Relaxed structures from a DFT study of the reaction CH3CH(CH3)OH* → CH3CH(CH2)OH* + H* on Ir(111) precovered with 3.1 acac per nm²

They can include metastable forms and reference structures, such as a clean host or a free molecule. Learned potentials proposed many of the starting structures, and made any amorphous part.

A slab (C25H35Ir150O10), relaxed in rev-vdW-DF2 with the first 100 atoms held:
220
Lattice="13.643 0 0 -6.8215 11.8152 0 0 0 30" pbc="T T F"
Ir 1.364 0.788 6
Ir 4.093 0.788 6
Ir 6.821 0.788 6
Ir 9.55 0.788 6
Ir 12.279 0.788 6
Ir 0 3.151 6
Ir 2.729 3.151 6
Ir 5.457 3.151 6
Ir 8.186 3.151 6
Ir 10.914 3.151 6
Ir -1.364 5.514 6
Ir 1.364 5.514 6
Ir 4.093 5.514 6
Ir 6.822 5.514 6
Ir 9.55 5.514 6
Ir -2.729 7.877 6
Ir 0 7.877 6
Ir 2.729 7.877 6
Ir 5.457 7.877 6
Ir 8.186 7.877 6
Ir -4.093 10.24 6
Ir -1.364 10.24 6
Ir 1.364 10.24 6
Ir 4.093 10.24 6
Ir 6.822 10.24 6
Ir 0 0 8.228
Ir 2.729 0 8.228
Ir 5.457 0 8.228
Ir 8.186 0 8.228
Ir 10.914 0 8.228
Ir -1.364 2.363 8.228
Ir 1.364 2.363 8.228
Ir 4.093 2.363 8.228
Ir 6.822 2.363 8.228
Ir 9.55 2.363 8.228
Ir -2.729 4.726 8.228
Ir 0 4.726 8.228
Ir 2.729 4.726 8.228
Ir 5.457 4.726 8.228
Ir 8.186 4.726 8.228
Ir -4.093 7.089 8.228
Ir -1.364 7.089 8.228
Ir 1.364 7.089 8.228
Ir 4.093 7.089 8.228
Ir 6.821 7.089 8.228
Ir -5.457 9.452 8.228
Ir -2.729 9.452 8.228
Ir 0 9.452 8.228
Ir 2.729 9.452 8.228
Ir 5.457 9.452 8.228
Ir 0 1.575 10.456
Ir 2.729 1.575 10.456
Ir 5.457 1.575 10.456
Ir 8.186 1.575 10.456
Ir 10.914 1.575 10.456
Ir -1.364 3.938 10.456
Ir 1.364 3.938 10.456
Ir 4.093 3.938 10.456
Ir 6.822 3.938 10.456
Ir 9.55 3.938 10.456
Ir -2.729 6.301 10.456
Ir 0 6.301 10.456
Ir 2.729 6.301 10.456
Ir 5.457 6.301 10.456
Ir 8.186 6.301 10.456
Ir -4.093 8.665 10.456
Ir -1.364 8.665 10.456
Ir 1.364 8.665 10.456
Ir 4.093 8.665 10.456
Ir 6.821 8.665 10.456
Ir -5.457 11.027 10.456
Ir -2.729 11.027 10.456
Ir 0 11.027 10.456
Ir 2.729 11.027 10.456
Ir 5.457 11.027 10.456
Ir 1.364 0.788 12.684
Ir 4.093 0.788 12.684
Ir 6.821 0.788 12.684
Ir 9.55 0.788 12.684
Ir 12.279 0.788 12.684
Ir 0 3.151 12.684
Ir 2.729 3.151 12.684
Ir 5.457 3.151 12.684
Ir 8.186 3.151 12.684
Ir 10.914 3.151 12.684
Ir -1.364 5.514 12.684
Ir 1.364 5.514 12.684
Ir 4.093 5.514 12.684
Ir 6.822 5.514 12.684
Ir 9.55 5.514 12.684
Ir -2.729 7.877 12.684
Ir 0 7.877 12.684
Ir 2.729 7.877 12.684
Ir 5.457 7.877 12.684
Ir 8.186 7.877 12.684
Ir -4.093 10.24 12.684
Ir -1.364 10.24 12.684
Ir 1.364 10.24 12.684
Ir 4.093 10.24 12.684
Ir 6.822 10.24 12.684
Ir 8.196 0.013 14.908
Ir 10.908 0.013 14.895
Ir 6.821 2.346 14.915
Ir -1.358 2.37 14.942
Ir 1.362 2.361 14.901
Ir 4.108 2.373 14.927
Ir 9.544 2.358 14.891
Ir -2.707 4.732 14.877
Ir 0.009 4.73 14.901
Ir 2.749 4.732 14.939
Ir 5.45 4.736 14.899
Ir 8.181 4.734 14.865
Ir -4.094 7.112 14.903
Ir -1.345 7.112 14.934
Ir 1.361 7.08 14.915
Ir 4.093 7.078 14.909
Ir 6.792 7.092 14.943
Ir -2.723 9.456 14.939
Ir 0.005 9.452 14.893
Ir 2.732 9.467 14.886
Ir 5.47 9.468 14.908
Ir 8.179 9.454 14.94
Ir -4.095 11.812 14.902
Ir -1.356 11.812 14.894
Ir -0.005 0.016 14.96
Ir 2.723 1.576 17.039
Ir 6.846 3.924 17.033
Ir 9.526 3.981 17.026
Ir -2.763 6.302 17.047
Ir 4.076 8.667 17.028
Ir 0.008 1.596 17.143
Ir 8.167 1.591 17.114
Ir 10.883 1.599 17.099
Ir 1.37 3.936 17.096
Ir 4.09 3.91 17.136
Ir -1.436 3.963 17.077
Ir 2.701 6.325 17.116
Ir 8.188 6.268 17.063
Ir -4.101 8.629 17.113
Ir -1.332 8.655 17.144
Ir 1.377 8.664 17.054
Ir 6.812 8.655 17.147
Ir -2.765 11.048 17.052
Ir 0.031 11.016 17.099
Ir 5.43 11.012 17.071
Ir 5.452 1.522 17.213
Ir -0.026 6.252 17.23
Ir -5.453 11.027 17.181
Ir 2.738 11.016 17.187
Ir 5.466 6.28 17.328
O 4.894 10.88 19.013
O -2.726 11.553 19.02
C 5.281 0.448 19.146
C 1.026 4.169 19.148
O -1.35 4.38 19.056
C -0.346 11.271 19.139
C 3.638 11.453 19.116
C 10.672 1.163 19.177
O 4.351 4.259 19.172
C -0.196 5.132 19.162
O 2.672 6.616 19.235
O -3.915 8.818 19.201
O 0.206 1.877 19.271
O 8.388 1.858 19.257
C 5.341 5.157 19.262
O -1.155 8.983 19.256
O 6.705 8.957 19.28
C -5.355 10.761 19.309
C 5.047 6.601 19.391
H 6.967 3.741 19.583
H 1.886 4.646 19.636
H 0.49 11.771 19.637
H 11.62 1.392 19.686
C 9.585 1.973 19.68
C 0.76 2.874 19.806
C -4.273 9.844 19.822
C -0.638 9.984 19.809
C 7.117 9.998 19.841
H -5.279 11.727 19.827
C 3.717 6.891 19.875
H 5.832 7.161 19.901
C 6.578 4.685 19.999
H 7.376 5.441 19.973
H 2.706 9.793 20.131
H 4.48 2.174 20.174
H -1.196 6.707 20.225
C 5.23 1.387 20.335
C -0.293 6.091 20.334
C 2.931 10.853 20.318
H 10.613 3.685 20.391
H 0.586 6.744 20.382
H 6.205 1.864 20.492
H 2.003 11.388 20.545
C 9.858 2.969 20.766
H 6.285 4.49 21.05
H 8.946 3.504 21.055
H 6.249 11.457 21.112
H 4.965 0.815 21.246
C 1.208 2.714 21.231
H 2.311 2.762 21.248
C -3.8 9.964 21.244
C 6.54 10.398 21.168
H 3.589 10.933 21.204
H -0.372 5.516 21.279
C 3.565 7.353 21.296
H -2.801 9.529 21.332
C -0.295 9.83 21.268
H 0.8 9.77 21.364
H 5.661 9.789 21.405
H 2.524 7.626 21.511
H 4.229 8.206 21.496
H 10.3 2.465 21.641
H -3.799 11.008 21.581
H 0.876 1.756 21.652
H -0.73 8.911 21.681
H 0.842 3.55 21.847
H -0.616 10.711 21.845
H -4.466 9.378 21.9
H 3.87 6.535 21.971
H 7.288 10.299 21.97
